Simulation summary

- monoclinic HfO₂ (1̄11) surface after fluorination (18.3 × 10¹⁴ F atoms/cm²), O atom (bonded to O) of intact adsorbed O3, adsorption density 0.76 nm⁻²: r2SCAN ΔSCF on r2SCAN+rVV10 geometries (remark: not checked against measurements; the surface is metastable, as it has a lower form) initial-state O 1s CLS vs O bonded to O in O₃(g) 1.81 eV
- (101) face of alpha-cristobalite SiO₂ carrying 4.9 hydroxyls per square nanometre as single silanols, O atom (in C4H12NO3Si; bonded to O and Si) of the adsorbed product of the step O-SiMe2(NMe2)* + O3 → O-SiMe(NMe2)(OOOMe)* (earlier: SiMe2(NMe2)2 binds at O-H and loses NMe2 as HNMe2), adsorption density 0.61 nm⁻²: r2SCAN ΔSCF on r2SCAN+rVV10 geometries (remark: not checked against measurements; the product may have lower forms) initial-state O 1s CLS vs O bonded to O in O₃(g) -1.97 eV
- antiferrodistortive SrTiO₃, point defect Cr_Ti, charge +2, atom: O with 1 Cr at 1.71 Å, 1 Ti at 2.21 Å and 4 Sr at 2.78 to 2.84 Å, 1.7 Å from the defect: r2SCAN ΔSCF (remark: such values missed their lab check; metastable, as the same atoms form a lower defect) initial-state O 1s binding-energy shift with respect to the corresponding site in the pristine crystal 1.66 eV
- (101̄0)-oriented GaN whose outermost Ga atoms each carry one NH₂ and whose outermost N atoms each carry one H, O atom (bonded to Mo; accepting an H bond from N; one of 2 alike) of intact adsorbed MoO2Cl2, adsorption density 1.01 nm⁻²: r2SCAN ΔSCF on r2SCAN+rVV10 geometries (remark: not checked against measurements) O 1s CLS in the initial-state approximation, relative to O bonded to Mo in isolated MoO₂Cl₂ molecules -2.11 eV
- Si(111), with one CH3 on each top Si atom, O atom (in HO2Ru; bonded to Ru) of reacted RuO4 (split into HORu (with H from the slab, on C) and 3 × O (on Si)), coverage 0.87 per nm²: r2SCAN ΔSCF on r2SCAN+rVV10 geometries (remark: not checked against measurements; other products may be lower) O 1s CLS in the initial-state approximation, relative to O bonded to Ru in isolated RuO₄ molecules -3.19 eV